Calculated properties

Calculations on intermetallic PtNi2 in P2_1/m, no. 11 with GGA-PBEsol yield a V/N of 12.2 Å³ per atom. Calculations on a neutral V(As) center (site 5 of 6) in InGa2Al3As6 (indium gallium aluminum arsenide) in Pm, no. 6 (24-atom supercell) with GGA-PBEsol (remark: doubtful) yield a net μ_spin per cell of 0.157 Bohr magnetons and a max. atomic spin moment ms of 0.012 Bohr magnetons. With optB88-vdW, we obtain for a nanosheet of MoWSe3Te in Pmc2_1, no. 26 (2-layer stack) a cleaving energy of 0.42 J m⁻². Calculations on the (11-20) intermetallic BaGa4Sn surface in P3m1, no. 156 (4.8 Å thick) with PET-OMat-S (machine-learned potential) yield an E_surf of 0.38 J m⁻².